Calculated properties

tetragonal HoFe2Sn2 intermetallic in I4/mmm, #139 by r2SCAN => calculated energy gap 0.00 eV